Simulation summary

compound  space group  case  theory  remark  result
wurtzite AlN co-doped with Ca (8.33% of cation sites) and Ti (8.33% of cation sites)  -  (0001) film, ε_xx = ε_yy = +3%, single SQS cell (Al40Ca4Ti4N48)  DFT (PBEsol)  the same calculation in r2SCAN+rVV10 missed its lab check  ε_xx^∞ (x ⊥ c) 5.24; ion-clamped dielectric constant parallel to c 5.59
Si2* → 2 Si* on Mo(321)  -  -  optB88-vdW//rev-vdW-DF2  the same calculation in rev-vdW-DF2 missed its lab check; an adsorbate's atoms are at most weakly bonded to each other  activation energy from the adsorbed reactant 0.29 eV
elementary step CNH2* → NH2* + C* on the Si termination of MnP-type RhSi(011) in the b < a < c cell setting  -  -  rev-vdW-DF2  this method missed its lab check  activation energy from the adsorbed reactant 1.39 eV
4H-SiC (P63mc) with Al on 0.781% of the Si sites (3.8×10²⁰ cm⁻³)  -  periodic array of neutral dopants, site beside 4 C (hexagonal), at the undoped r2SCAN lattice, site symmetry 3m, no spin-orbit coupling  TASK on r2SCAN geometries  not checked against measurements; another form is close in energy, and other methods may prefer it  rms hole–defect scattering matrix element of the dopant multiplied by supercell volume Ω, for q = 0.31 Å⁻¹ at 0.06 eV from the valence band maximum 87 eV Å³
Ga-Zn-O in the amorphous phase (Ga:Zn at. ratio 1:1)  -  O atom (bonded to 1 Ga and 3 Zn; 3.61 Å from the defect) at an O vacancy (charge +2; the missing O was bonded to 1 Ga and 2 Zn; nearest metals Ga at 1.8 Å, Zn at 2.1 Å, Zn at 2.2 Å, Ga at 3.2 Å and Zn at 3.5 Å)  r2SCAN meta-GGA  not checked against measurements; a learned potential made the glass; without the cell's charged background, about 0.2 eV higher per unit of positive charge; with the core hole its sign may differ  initial-state contribution to the O 1s binding energy shift from the average over O atoms in the defect-free film -0.12 eV; ΔE_B(O 1s, initial state) with respect to the same site in the defect-free cell -0.14 eV
NiAl  Pm-3m  randomly distributed N interstitials, 11.8 defects per 100 lattice sites  LDA on PBEsol geometries  -  electronic density of states at the Fermi energy, N(E_F) 0.35 states/(eV atom)
the reaction CHC(CF3)O* → CC(CF3)O* + H* on Ir(111)  -  -  r2SCAN+rVV10//rev-vdW-DF2  not checked against measurements  ΔE_r (each adsorbed species calculated separately) -0.02 eV
orthorhombic Hf0.5Zr0.5O2 MIM capacitor with (001)-oriented W electrodes and one Zr replaced by La  -  sheet concentration 7.5×10¹³/cm², in orthorhombic Hf0.5Zr0.5O2 at a position bonded to 7 oxygen atoms, 8.1 Å off the electrode's outermost atomic layer at interface 2  r2SCAN meta-GGA  one site in one model; not checked against measurements  defect formation energy at the Fermi energy of the electrode relative to double-hcp lanthanum and hcp zirconium 0.22 eV